| Compound | Symmetry | System | Theory | Remark | Result |
|---|---|---|---|---|---|
| FeNi$_{2}$V | P4/mmm, no. 123 | +1% biaxial strain parallel to (001) | rev-vdW-DF2 | doubtful | average DOS within approximately ±0.2 eV of the Fermi level 0.834 states/eV per atom; Fermi velocity averaged over the Fermi surface 1.845 10⁵ m/s; electron spin polarization in an energy window around E$_{F}$ -86.57 %; largest single-site spin moment (m$_{max}$) 1.489 Bohr magnetons |
| Tl2WBr6 | Fm-3m | -2% biaxial strain in the (111) plane | vdW-DF3-opt1 | - | average DOS within approximately ±0.2 eV of the Fermi level 0.964 states/eV per atom; E$_{strain}$ 3.913 meV/atom; ⟨σ$_{∥}$⟩ (tension positive) -1.166 GPa |
| PdSi$_{2}$Ti | P4/mmm, no. 123 | +2% biaxial strain parallel to (001) | r2SCAN+rVV10 | - | average DOS within approximately ±0.2 eV of the Fermi level 0.456 states/eV per atom |
| PdZn$_{7}$ | Fm$\bar{3}$m, no. 225 | - | DFT (r2SCAN) | - | average DOS within approximately ±0.2 eV of the Fermi level 0.222 states/eV per atom |
| Mg$_{3}$SnY$_{4}$ | R$\bar{3}$m, no. 166 | -1.6% uniaxial strain parallel to [11$\bar{2}$0] | DFT (PBEsol) | - | average DOS within approximately ±0.2 eV of the Fermi level 0.779 states/eV per atom; E$_{strain}$ 1.341 meV/atom; uniaxial tensile stress (negative in compression) -1.067 GPa |
| GaLi$_{2}$Rh | F$\bar{4}$3m, no. 216 | +1.2% biaxial strain parallel to (001) | N12 | - | average DOS within approximately ±0.2 eV of the Fermi level 0.339 states/eV per atom; Fermi velocity averaged over the Fermi surface 7.600 10⁵ m/s; E$_{strain}$ 1.065 meV/atom; ⟨σ$_{∥}$⟩ (tension positive) 1.219 GPa |
| Ta4NbGa3 | I4/mmm | - | N12-SX | - | average DOS within approximately ±0.2 eV of the Fermi level 0.356 states/eV per atom |
| AgPd$_{5}$ | C2/m, no. 12 | -2% biaxial strain parallel to (001) | r2SCAN+D3(BJ)-ATM | - | average DOS within approximately ±0.2 eV of the Fermi level 1.527 states/eV per atom; E$_{strain}$ 11.75 meV/atom; ⟨σ$_{∥}$⟩ (tension positive) -6.686 GPa |